With PBE, we obtain for Au substituting for Hg in CdHgTe2 (P-4m2) (1 in 8) (remark: doubtful) a net spin moment of the cell of 0.329 μB and a largest spin moment on one atom of 0.035 μB. With r2SCAN, we obtain for neutral V_Sc (site 2 of 3) in ordered Sc0.625Al0.375N (C2/m) (supercell of 32 atoms) (remark: doubtful: the moment doesn't fit the electron count, so bands are partly filled on this k-mesh) a net spin moment of the cell of 1.187 μB and a largest spin moment on one atom of 0.296 μB. With HSEsol, we obtain for a neutral In vacancy (next to 1 As and 3 Sb) in In3Ga2As3Sb2 (Cm) (30-atom cell) (remark: doubtful: the k-mesh, or the interpolation on it, may be too coarse) a net spin moment of the cell of 0.496 μB and a largest spin moment on one atom of 0.035 μB. Calculations on O_N (next to 1 Al and 4 Sc) in ScAl2N3 (P-3m1) (1 out of 18) with PW91 (remark: doubtful: the moment doesn't fit the electron count, so bands are partly filled on this k-mesh) yield a net spin moment of the cell of 0.751 μB and a largest spin moment on one atom of 0.087 μB. With PBE, we obtain for Sb substituting for Sn in CdSnF6 (R-3) (1 in 4) a net spin moment of the cell of 0.926 μB and a largest spin moment on one atom of 0.239 μB. With PBE+U, we obtain for V substituting for Ti in anatase TiO2 (I41/amd) (under +0.75% of biaxial strain in the (001) plane, 25% V) a net spin moment of the cell of 1 μB and a largest spin moment on one atom of 0.962 μB. With PBEsol, we obtain for Si_As (site 1 of 2) in Rb3As5O9 (P31m) (1 out of 10) a net spin moment of the cell of 1 μB and a largest spin moment on one atom of 0.085 μB. Calculations on neutral Cu_Se in francisite (Cu3BiSe2O8Cl) (supercell of 30 atoms) with PBE+D3(BJ) (remark: doubtful: the moment doesn't fit the electron count, so bands are partly filled on this k-mesh) yield a net spin moment of the cell of 3.346 μB and a largest spin moment on one atom of 0.536 μB. With PBE+D3(BJ), we obtain for Si substituting for P (site 1 of 2) in SnP2O6 (R3) (25% Si) a net spin moment of the cell of 1 μB and a largest spin moment on one atom of 0.132 μB. With LDA, we obtain for Bi substituting for Ge in a sheet of GeTiO3 (1 in 6) a net spin moment of the cell of 1 μB and a largest spin moment on one atom of 0.144 μB. With PBE+D3(BJ), we obtain for Sb_Te in ordered GaTe0.25Se0.75 (P3m1) (1 out of 4) (remark: doubtful) a net spin moment of the cell of 0.333 μB and a largest spin moment on one atom of 0.059 μB. With PBE, we obtain for F substituting for O (next to 2 Al) in ScAlO3 (R32) (8.33% F) a net spin moment of the cell of 1 μB and a largest spin moment on one atom of 0.373 μB. Calculations on a neutral Li interstitial in willemite-II Si3N4 (I-43d) (28-atom cell) with mBJ (remark: doubtful) yield a net spin moment of the cell of 0.036 μB and a largest spin moment on one atom of 0.001 μB. With r2SCAN, we obtain for Zn_Ga (site 2 of 2) in MgGa2GeN4 (I-4) (1 out of 10) a net spin moment of the cell of 1 μB and a largest spin moment on one atom of 0.130 μB. Calculations on Ag_Cd in Be3CdO4 (Pm) (1 out of 4) with LDA yield a net spin moment of the cell of 1 μB and a largest spin moment on one atom of 0.299 μB. Calculations on N_O (site 1 of 8) in ordered Mg0.5Zn0.5O (Cm) (1 out of 16) with PBE yield a net spin moment of the cell of 1 μB and a largest spin moment on one atom of 0.530 μB. With MS2, we obtain for Al_Si (site 3 of 3) in HfSiC2 (P3m1) (1 out of 9) (remark: doubtful: the moment doesn't fit the electron count, so bands are partly filled on this k-mesh) a net spin moment of the cell of 0.763 μB and a largest spin moment on one atom of 0.069 μB. Calculations on neutral V_Sn in ordered Sn0.5Ge0.5O2 (Cmmm) (supercell of 24 atoms) with AM05 yield a net spin moment of the cell of 3.944 μB and a largest spin moment on one atom of 0.770 μB. Calculations on Bi_S in ordered WS0.5Se1.5 (P3m1) (1 out of 4) with PBE+D3(BJ) (remark: doubtful: the moment doesn't fit the electron count, so bands are partly filled on this k-mesh) yield a net spin moment of the cell of 0.592 μB and a largest spin moment on one atom of 0.093 μB. Calculations on Sb_Te (site 1 of 2) in Cd3SSeTe (P1) (1 out of 4) with PBE (remark: doubtful: the moment doesn't fit the electron count, so bands are partly filled on this k-mesh) yield a net spin moment of the cell of 0.667 μB and a largest spin moment on one atom of 0.148 μB. With r2SCAN+rVV10, we obtain for Ga substituting for Zn in Mg2ZnO3 (P-3m1) (1 in 4) (remark: doubtful) a net spin moment of the cell of 0.122 μB and a largest spin moment on one atom of 0.051 μB. With r2SCAN+rVV10, we obtain for neutral Mo_i in ordered MoS0.25Se1.75 (P3m1) (supercell of 36 atoms) (remark: doubtful: the moment doesn't fit the electron count, so bands are partly filled on this k-mesh) a net spin moment of the cell of 5.624 μB and a largest spin moment on one atom of 2.884 μB. Calculations on Bi_Te in Ga4TeSeS2 (P3m1) (1 out of 4) with r2SCAN+D4 (remark: doubtful: the moment doesn't fit the electron count, so bands are partly filled on this k-mesh) yield a net spin moment of the cell of 0.556 μB and a largest spin moment on one atom of 0.157 μB. With PBEsol, we obtain for neutral H_i in villiaumite (sodium fluoride) (supercell of 32 atoms) a net spin moment of the cell of 1 μB. Calculations on neutral V_Ga (site 4 of 5) in Ga5AlN6 (Cm) (supercell of 36 atoms) with PBE yield a net spin moment of the cell of 2.998 μB and a largest spin moment on one atom of 0.426 μB. With PBE, we obtain for neutral V_As in chalcopyrite zinc germanium arsenide (I-42d) (supercell of 32 atoms) (remark: doubtful: the moment doesn't fit the electron count, so bands are partly filled on this k-mesh) a net spin moment of the cell of 0.538 μB and a largest spin moment on one atom of 0.027 μB. Calculations on neutral V_Cd (next to 1 S and 3 Se) in Cd3S2Se (P3m1) (supercell of 24 atoms) with PBE (remark: doubtful: the moment doesn't fit the electron count, so bands are partly filled on this k-mesh) yield a net spin moment of the cell of 0.775 μB and a largest spin moment on one atom of 0.107 μB. Calculations on Pt_Fe (8-fold site) in Fe5Rh4Co (P4/m) (20% Pt doping) with PBEsol yield a net spin moment of the cell of 17.26 μB and a largest spin moment on one atom of 3.062 μB. Calculations on Br_Se (next to 3 Be and 1 Zn) in BeZnSe2 (P3m1) (1 out of 18) with PBE (remark: doubtful) yield a net spin moment of the cell of 0.201 μB and a largest spin moment on one atom of 0.009 μB. With AM05, we obtain for neutral V_Cd (next to 4 S) in ordered CdS0.75Se0.25 (Pmm2) (supercell of 32 atoms) (remark: doubtful) a net spin moment of the cell of 0.335 μB and a largest spin moment on one atom of 0.040 μB. Calculations on P_Si (next to 4 Si) in ordered Sn0.25Si0.75 (P-3m1) (1 out of 24) with HSEsol (remark: doubtful) yield a net spin moment of the cell of 0.497 μB and a largest spin moment on one atom of 0.014 μB. With PBEsol, we obtain for P_O (3-fold site) in baddeleyite (zirconia) (1 out of 16) a net spin moment of the cell of 1 μB and a largest spin moment on one atom of 0.357 μB.